First-principles data

crystal; space group; case; method; remark; result
CaTe₂O₅; P2₁/c, monoclinic; Sb incorporated on the Te sublattice (Sb_Te), site multiplicity 4, Wyckoff letter e, coordinates 0.35 0.14 0.49; r2SCAN with HSE06 band edges; -; "transition level above valence band (0/-1) 1.71 eV; transition level below conduction band (0/-1) 3.01 eV"
Cu₂MgSiTe₄; I-42m, tetragonal; P incorporated on the Si sublattice (P_Si), at the chemical potential limit most favorable to the defect; r2SCAN+rVV10 with HSE06 band edges; -; formation energy with Fermi level in mid gap 1.83 eV
SrCaO₂; I4₁/amd, tetragonal; missing Ca atom (V_Ca); r2SCAN with HSE06 band edges; -; "zero phonon line (electron capture at charge -1) 3.70 eV; relaxation energy (electron capture at charge -1) 0.91 eV; mean phonon energy (electron capture at charge -1) 43 meV; lower bound on the Huang Rhys factor (electron capture at charge -1) 21.2; classical barrier to nonradiative capture (electron capture at charge -1) 2.13 eV; emission peak if radiative (electron capture at charge -1) 2.79 eV"
rutile SnO2; P42/mnm; Sn vacancy; r2SCAN; v_Sn can rearrange into a lower defect; metastable transition level above valence band (-2/-3) 1.27 eV
MgIn3; Pm-3m; neutral Mg vacancy, Mg-rich; r2SCAN; -; defect formation energy 0.3 eV
InAl₂Sb₃; Cc, monoclinic; Sb self-interstitial (Sbᵢ); HSE06; further charges may be stable; "transition level above valence band (+3/+2) 0.28 eV; transition level below conduction band (+3/+2) 1.34 eV; transition level above valence band (+2/+1) 0.32 eV; transition level below conduction band (+2/+1) 1.30 eV; transition level above valence band (+1/0) 0.34 eV; transition level below conduction band (+1/0) 1.28 eV"
Y₇Au₂Te₂; Imm2, orthorhombic; (010)-oriented surface, outermost layer YTe₂, subsurface Y; r2SCAN; -; work function 3.7 eV
Na₂Li₂B₂O₅; Cmcm, orthorhombic; (001)-oriented surface, outermost layer half a plane of Na, subsurface Li, from the bulk band edges; r2SCAN; -; electron affinity -0.9 eV
BaB2Se4; Cc; Be on B's site, site 4a at 0.08 0.48 0.91; r2SCAN+rVV10 with HSE06 band edges; further charges may be stable; "unpaired electrons (charge 0) 1; unpaired electrons (charge -1) 0.00"
Cu₂CdSnTe₃S; Cm, monoclinic; missing Cu atom (V_Cu); r2SCAN+rVV10 with HSE06 band edges; -; "transition level above valence band (0/-1) 0.03 eV; transition level below conduction band (0/-1) 0.69 eV"
scheelite-type barium tungstate; -; (101)-oriented surface, outermost layer Ba, subsurface O; r2SCAN; -; surface energy 0.6 J/m²
Ni2GaO4; Fd-3m; -; r2SCAN; -; "nearest neighbours (Ga–O) 1.87 Å; nearest neighbours (Ni–O) 1.99 Å"
4H-SiC; P63mc; Mg on Si's site next to vanadium (V, which isn't a vacancy) on Si's site; r2SCAN; -; "transition level above valence band (+1/0) 0.06 eV; transition level above valence band (0/-1) 0.45 eV; transition level above valence band (-1/-2) 1.91 eV"
K₂GeAs₂; Ibam, orthorhombic; -; r2SCAN+rVV10 with HSE06 band edges; -; "p type limit above valence band -0.46 eV; n type limit below conduction band -0.40 eV"
cesium nitrite; P3₁21, trigonal; F incorporated on the O sublattice (F_O), atomic chemical potentials pinned by the products of host decomposition; r2SCAN with HSE06 band edges; further charges may be stable; "formation energy with Fermi level at valence band top (charge +1) 1.75 eV; formation energy with Fermi level at valence band top (charge 0) 2.68 eV"
InSiSe3; C2/m; (20-1) surface, ending in Se over Se and In, from the bulk band edges; r2SCAN+rVV10; -; electron affinity 4.4 eV